First-principles data

## amorphous In-Ga-Zn oxide (In:Ga:Zn = 1:2:1), Ga atom (with a share of the trapped electrons; neighbours O at 1.84, 1.85 and 2.04 Å; nearest metal In at 2.71 Å; 2.52 Å from the defect) at interstitial H (charge -1; as a hydroxyl; nearest metals Ga at 2.4 Å, Ga at 2.5 Å, In at 3.1 Å, Ga at 3.3 Å and Ga at 3.3 Å)
r²SCAN results
remark: such values missed their lab check; a learned potential made the glass; metals trap two of the electrons, and in HSE06 such forms are almost never as stable as charge +1; includes a lasting rearrangement of the glass
⁷¹Ga quadrupole coupling constant (C_Q): 27.3 MHz
asymmetry η_Q of the quadrupole coupling tensor: 0.55

## Ga-Zn-O in the amorphous phase (Ga:Zn at. ratio 2:1), Ga atom (bonded to 4 O; 3.29 Å from the defect) at an O vacancy (charge 0; the missing O was bonded to 2 Ga and 1 Zn; nearest metals Ga at 1.5 Å, Ga at 1.5 Å, Zn at 2.3 Å, Ga at 2.9 Å and Ga at 3.3 Å)
LAK on r²SCAN geometries results
remark: such values missed their lab check; a learned potential made the glass
⁷¹Ga quadrupole coupling constant (C_Q): -14.8 MHz

## amorphous In-Ga oxide (In:Ga = 1:5), Ga atom (bonded to 5 O; 3.90 Å from the defect) at interstitial H (charge -1; as a hydroxyl; nearest metals Ga at 2.2 Å, Ga at 2.4 Å, In at 2.7 Å, In at 3.0 Å and Ga at 3.2 Å)
LAK on r²SCAN geometries results
remark: such values missed their lab check; a learned potential made the glass; metals trap two of the electrons, and in HSE06 such forms are almost never as stable as charge +1; includes a lasting rearrangement of the glass
⁷¹Ga quadrupole coupling constant (C_Q): -29.1 MHz

## amorphous In-Ga oxide (In:Ga = 2:1), Ga atom (neighbours O at 1.87, 1.89, 1.95 and 1.98 Å; H at 1.93 Å; nearest metal In at 3.03 Å; 1.93 Å from the defect) at an O vacancy with one H 2.6 Å away (charge -1; as H on metal; the missing O was bonded to 3 In and 1 Ga; the metals nearest to the vacant site are In at 1.7 Å, Ga at 2.2 Å, In at 2.2 Å, Ga at 2.5 Å and Ga at 3.5 Å)
r²SCAN results
remark: such values missed their lab check; a learned potential made the glass; metals trap two of the electrons, and in HSE06 such forms are almost never as stable as charge +1
⁷¹Ga quadrupole coupling constant (C_Q): 10.3 MHz
asymmetry η_Q of the quadrupole coupling tensor: 0.38

## amorphous mixed oxide of indium, gallium and zinc in the atomic proportions 1:4:1, Ga atom (bonded to 5 O at 1.87 to 2.08 Å), no defects, quench #4
r²SCAN with semicore states results
remark: such values missed their lab check; a learned potential made the glass
⁷¹Ga quadrupole coupling constant (C_Q): -19.1 MHz

## Ga-Zn-O in the amorphous phase (Ga:Zn at. ratio 5:1), Ga atom (bonded to 4 O at 1.83 to 1.89 Å), no defects, quench #7
LAK on r²SCAN geometries results
remark: such values missed their lab check; a learned potential made the glass
⁷¹Ga quadrupole coupling constant (C_Q): -19.5 MHz

## Ga-Zn-O in the amorphous phase (Ga:Zn at. ratio 1:1), Ga atom (bonded to 4 O at 1.82 to 1.88 Å) (the highest in coupling of 3 such), no defects, quench #4
LAK on r²SCAN geometries results
remark: such values missed their lab check; a learned potential made the glass
⁷¹Ga quadrupole coupling constant (C_Q): 13.4 MHz

## amorphous mixed oxide of indium, gallium and zinc in the atomic proportions 2:1:3, Ga atom (bonded to 4 O; 3.30 Å from the defect) at interstitial H (charge -1; as a hydroxyl; nearest metals In at 2.5 Å, In at 2.5 Å, Zn at 2.9 Å, In at 2.9 Å and Zn at 3.0 Å)
r²SCAN results
remark: such values missed their lab check; a learned potential made the glass; metals trap two of the electrons, and in HSE06 such forms are almost never as stable as charge +1; includes a lasting rearrangement of the glass; the sign means little, as η is near 1
⁷¹Ga quadrupole coupling constant (C_Q): -12.8 MHz
asymmetry η_Q of the quadrupole coupling tensor: 0.92

## amorphous In-Ga-Zn oxide (In:Ga:Zn = 3:1:1), Ga atom (bonded to 3 O; to 4 O without the defect; 3.12 Å from the defect) at interstitial H (charge -1; as a hydroxyl; nearest metals In at 2.7 Å, In at 2.7 Å, In at 2.7 Å, In at 2.8 Å and Ga at 3.1 Å)
HSE06 on r²SCAN geometries results
remark: such values missed their lab check; a learned potential made the glass; metals trap two of the electrons, and in HSE06 such forms are almost never as stable as charge +1; includes a lasting rearrangement of the glass
⁷¹Ga quadrupole coupling constant (C_Q): 21.6 MHz

## amorphous mixed oxide of indium, gallium and zinc in the atomic proportions 4:1:1, Ga atom (bonded to 4 O at 1.82 to 1.87 Å) (the 3rd highest in coupling of 3 such), no defects, quench #5
LAK on r²SCAN geometries results
remark: such values missed their lab check; a learned potential made the glass
⁷¹Ga quadrupole coupling constant (C_Q): -14.9 MHz

## amorphous mixed oxide of indium, gallium and zinc in the atomic proportions 10:1:1, Ga atom (with a share of the trapped electrons; neighbours O at 1.84, 1.88 and 1.91 Å; nearest metal In at 2.86 Å; 1.61 Å from the defect) at an O vacancy with one H 2.7 Å away (charge -1; as H on metal; the missing O was bonded to 3 In; the metals nearest to the vacant site are Ga at 1.6 Å, In at 2.1 Å, In at 2.1 Å, In at 2.2 Å and In at 3.9 Å)
LAK on r²SCAN geometries results
remark: such values missed their lab check; a learned potential made the glass; it may ionize in a larger cell; metals trap two of the electrons, and in HSE06 such forms are almost never as stable as charge +1; the sign means little, as η is near 1
⁷¹Ga quadrupole coupling constant (C_Q): -12.6 MHz
asymmetry η_Q of the quadrupole coupling tensor: 0.94

## In-Ga-O in the amorphous phase (In:Ga at. ratio 1:1), Ga atom (bonded to 4 O; to 5 O without the defect; 2.74 Å from the defect) at an O vacancy holding one H (charge -1; as H on metal; the missing O was bonded to 1 In and 3 Ga; nearest metals In at 1.5 Å, Ga at 1.7 Å, Ga at 2.1 Å, Ga at 2.7 Å and Ga at 3.0 Å)
r²SCAN results
remark: such values missed their lab check; a learned potential made the glass; metals trap two of the electrons, and in HSE06 such forms are almost never as stable as charge +1; includes a lasting rearrangement of the glass; the sign means little, as η is near 1
⁷¹Ga quadrupole coupling constant (C_Q): -16.5 MHz
asymmetry η_Q of the quadrupole coupling tensor: 0.93

## Ga2O3 in the amorphous state, Ga atom (bonded to 4 O; to 5 O without the defect; 2.05 Å from the defect) at an O vacancy (charge +2; the missing O was bonded to 3 Ga; nearest metals Ga at 1.6 Å, Ga at 2.1 Å, Ga at 2.2 Å, Ga at 3.1 Å and Ga at 3.3 Å)
HSE06 on r²SCAN geometries results
remark: such values missed their lab check; a learned potential made the glass; includes a lasting rearrangement of the glass
⁷¹Ga quadrupole coupling constant (C_Q): 33.9 MHz

## amorphous In-Ga-Zn oxide (In:Ga:Zn = 3:2:1), Ga atom (bonded to 5 O; 3.32 Å from the defect) at an O vacancy (charge +2; the missing O was bonded to 1 In, 1 Ga and 1 Zn; nearest metals Ga at 2.1 Å, Zn at 2.1 Å, In at 2.2 Å, Ga at 3.1 Å and Ga at 3.3 Å)
HSE06 on r²SCAN geometries results
remark: such values missed their lab check; a learned potential made the glass
⁷¹Ga quadrupole coupling constant (C_Q): -23.8 MHz

## amorphous mixed oxide of indium, gallium and zinc in the atomic proportions 2:1:2, Ga atom (bonded to 5 O; 3.99 Å from the defect) at interstitial H (charge +1; as a hydroxyl; nearest metals Zn at 2.4 Å, Zn at 2.4 Å, In at 2.5 Å, In at 2.6 Å and Ga at 2.7 Å)
r²SCAN results
remark: such values missed their lab check; a learned potential made the glass; the sign means little, as η is near 1
⁷¹Ga quadrupole coupling constant (C_Q): -22.0 MHz
asymmetry η_Q of the quadrupole coupling tensor: 0.90

## amorphous In-Ga oxide (In:Ga = 1:2), Ga atom (bonded to 5 O; to 4 O without the defect; 2.19 Å from the defect) at an O vacancy (charge +2; the missing O was bonded to 3 Ga; nearest metals Ga at 2.2 Å, Ga at 2.6 Å, Ga at 2.6 Å, Ga at 3.1 Å and Ga at 3.2 Å)
HSE06 on r²SCAN geometries results
remark: such values missed their lab check; a learned potential made the glass; includes a lasting rearrangement of the glass; the sign means little, as η is near 1
⁷¹Ga quadrupole coupling constant (C_Q): -20.9 MHz

## Ga-Zn-O in the amorphous phase (Ga:Zn at. ratio 1:2), Ga atom (neighbours O at 1.82, 1.88 and 1.89 Å; H at 1.57 Å; nearest metal Zn at 3.15 Å; 1.57 Å from the defect) at interstitial H (charge -1; as H on metal; nearest metals Ga at 1.6 Å, Zn at 2.9 Å, Zn at 3.1 Å, Ga at 3.2 Å and Zn at 3.4 Å)
r²SCAN results
remark: such values missed their lab check; a learned potential made the glass; usually not the lowest form at this charge
⁷¹Ga quadrupole coupling constant (C_Q): -21.5 MHz
asymmetry η_Q of the quadrupole coupling tensor: 0.42

## In-Ga-O in the amorphous phase (In:Ga at. ratio 3:1), Ga atom (bonded to 4 O; 3.72 Å from the defect) at an O vacancy holding one H (charge +1; as H on metal; the missing O was bonded to 3 In and 1 Ga; nearest metals In at 2.0 Å, In at 2.1 Å, Ga at 2.1 Å, In at 2.7 Å and Ga at 3.7 Å)
HSE06 on r²SCAN geometries results
remark: such values missed their lab check; a learned potential made the glass; the sign means little, as η is near 1
⁷¹Ga quadrupole coupling constant (C_Q): 23.6 MHz

## amorphous mixed oxide of indium, gallium and zinc in the atomic proportions 2:3:1, Ga atom (bonded to 4 O at 1.82 to 1.85 Å), no defects, quench #4
LAK on r²SCAN geometries results
remark: such values missed their lab check; a learned potential made the glass
⁷¹Ga quadrupole coupling constant (C_Q): -5.3 MHz

## amorphous mixed oxide of indium, gallium and zinc in the atomic proportions 2:1:1, Ga atom (bonded to 5 O; to 4 O without the defect; 3.76 Å from the defect) at an O vacancy with one H 2.9 Å away (charge -1; as H on metal; the missing O was bonded to 2 In, 1 Ga and 1 Zn; the metals nearest to the vacant site are Ga at 1.6 Å, In at 1.9 Å, Zn at 2.3 Å, In at 2.3 Å and Zn at 3.0 Å)
HSE06 on r²SCAN geometries results
remark: such values missed their lab check; a learned potential made the glass; it may ionize in a larger cell; metals trap two of the electrons, and in HSE06 such forms are almost never as stable as charge +1
⁷¹Ga quadrupole coupling constant (C_Q): 12.6 MHz

## reduced-density amorphous InGaZnO4 (ρ = 5.53 g cm⁻³), Ga atom (bonded to 4 O; 3.66 Å from the defect) (the higher in coupling of 2 such) at an O vacancy with one H 4.3 Å away (charge +1; as H on metal; the missing O was bonded to 3 Ga and 1 Zn; the metals nearest to the vacant site are Ga at 2.1 Å, Zn at 2.2 Å, Ga at 2.4 Å, Ga at 2.5 Å and Ga at 3.1 Å)
HSE06 on r²SCAN geometries results
remark: such values missed their lab check; a learned potential made the glass; the structure isn't a minimum in HSE06
⁷¹Ga quadrupole coupling constant (C_Q): -17.7 MHz